First-principles data

compound, symmetry, system, theory, remark, result
yttrium nickel selenide (Y5NiSe4), "I4/m, no. 87", "(110) facet, 12.6 Å slab", r2SCAN, -, avg. NN distance rNN 2.732 angstrom; film thickness (nucleus to nucleus) 11.72 angstrom; shortest interatomic contact 2.503 angstrom
sodium calcium phosphide (NaCaP), "F-43m, no. 216", "(110) facet, 4.7 Å slab", HSE06, -, avg. NN distance rNN 2.813 angstrom; film thickness (nucleus to nucleus) 2.875 angstrom; shortest interatomic contact 2.744 angstrom
Hf1 S2 Se2 Ti1, "C2/m, no. 12", "two-dimensional (2D) nanosheet, 2L", HSE06+D3, -, avg. NN distance rNN 2.488 angstrom; geometric thickness (center to center of the outermost atoms) 9.281 angstrom; mean spacing of neighbouring layers 6.162 angstrom
lithium radium silver arsenide (LiRaAgAs2), "I-4m2, no. 119", "(100) facet, 6.9 Å slab", r2SCAN, -, avg. NN distance rNN 2.760 angstrom; film thickness (nucleus to nucleus) 6.768 angstrom; shortest interatomic contact 2.549 angstrom
C1 Ge1 Si2(010) slab, "Cm, no. 8", 8.3 Å slab, r2SCAN, -, avg. NN distance rNN 1.899 angstrom; film thickness (nucleus to nucleus) 7.110 angstrom; shortest interatomic contact 1.776 angstrom
magnesium sulfide (MgS2), "Pa-3, no. 205", "(001) facet, 15.2 Å slab", HSE06, -, avg. NN distance rNN 2.232 angstrom; film thickness (nucleus to nucleus) 13.54 angstrom; shortest interatomic contact 2.069 angstrom
gold oxide (AuO), "I41/a, no. 88", "(110) facet, 9.6 Å slab", r2SCAN, -, avg. NN distance rNN 2.006 angstrom; film thickness (nucleus to nucleus) 8.922 angstrom; shortest interatomic contact 1.920 angstrom
Ru2CoCuAl2 intermetallic, "P4/mmm, no. 123", "(101) facet, 8.3 Å slab", r2SCAN, -, avg. NN distance rNN 2.431 angstrom; film thickness (nucleus to nucleus) 6.980 angstrom; shortest interatomic contact 2.365 angstrom
hafnium titanium molybdenum silicide (Hf2TiMoSi2), "P21/m, no. 11", "(010) facet, 10.5 Å slab", r2SCAN, -, avg. NN distance rNN 2.592 angstrom; film thickness (nucleus to nucleus) 9.076 angstrom; shortest interatomic contact 2.495 angstrom
Ag2 Ge1 Mg1 S4(100) slab, "I-4, no. 82", 11.3 Å slab, HSE06, -, avg. NN distance rNN 2.297 angstrom; film thickness (nucleus to nucleus) 11.79 angstrom; shortest interatomic contact 2.141 angstrom
calcium zinc oxide (CaZnO2), "Pnma, no. 62", "(001) facet, 16.0 Å slab", HSE06, -, avg. NN distance rNN 2.025 angstrom; film thickness (nucleus to nucleus) 15.54 angstrom; shortest interatomic contact 1.853 angstrom
AuCuSnBi intermetallic, "P3m1, no. 156", "(11-20) facet, 6.5 Å slab", r2SCAN, -, avg. NN distance rNN 2.679 angstrom; film thickness (nucleus to nucleus) 4.684 angstrom; shortest interatomic contact 2.612 angstrom
Rh, -, "(0001) film, about 13 Å thick, with Ni for the outermost Rh", PBEsol, -, avg. NN distance rNN 2.576 angstrom; geometric thickness (center to center of the outermost atoms) 10.57 angstrom; dNN between a substituted site and the rest of the film 2.525 angstrom
Rh2Au3Zn4 intermetallic, "P-3m1, no. 164", "(10-10) facet, 11.1 Å slab", r2SCAN, -, avg. NN distance rNN 2.556 angstrom; film thickness (nucleus to nucleus) 9.976 angstrom; shortest interatomic contact 2.452 angstrom
Ag2 Cr2 S6 Si1(010) slab, "C2/m, no. 12", 10.2 Å slab, r2SCAN, not the ground state, avg. NN distance rNN 2.320 angstrom; film thickness (nucleus to nucleus) 8.586 angstrom; shortest interatomic contact 2.264 angstrom
CaRh2Al2 intermetallic, "P4/mbm, no. 127", "(100) facet, 7.4 Å slab", r2SCAN, -, avg. NN distance rNN 2.533 angstrom; film thickness (nucleus to nucleus) 5.666 angstrom; shortest interatomic contact 2.425 angstrom